We ran r²SCAN+rVV10 on a free-standing (111) film of 5 cation layers cut from polar orthorhombic (Pca21) HfO2 (polar axis c, with 1 NH3 taken up on each face per 45 Å² cell) (remark: not checked against measurements) and found that its mean bond distance of NH₃ with 1 neighboring cation at the surface with positive polarization charge is 2.33 Å, its mean q_Bader of NH₃ bound to 1 cation (P+ surface) is 0.07 e, its mean bond length of oxygen with 2 cation neighbours on the positively polarised face is 2.04 Å, its mean Bader charge of 2-coordinate oxygen at the positively polarised face is -1.32 e, its mean bond length of oxygen with 3 cation neighbours on the positively polarised face is 2.13 Å and its mean Bader charge of 3-coordinate oxygen at the positively polarised face is -1.33 e.

When a free-standing Hf₀.₅Zr₀.₅O₂ slab (parent phase: monoclinic P21/c, orientation: (1̄11), cation layers: 5) (cations ordered in alternating Hf and Zr planes, 1 NH₃ per surface, in-plane cell area 44 Å²) is calculated with r²SCAN+rVV10 (remark: not checked against measurements), the avg. M–NH₃ bond length (surface NH₃, bound to 1 cation) is 2.37 Å, the average Bader charge of surface NH₃ bonded to 1 cation is 0.07 e, the mean bond length of surface oxygen with 2 cation neighbours is 2.01 Å, the mean net Bader charge of surface O coordinated to 2 metal atoms is -1.26 e, the mean bond length of surface oxygen with 3 cation neighbours is 2.15 Å and the mean net Bader charge of surface O coordinated to 3 metal atoms is -1.33 e.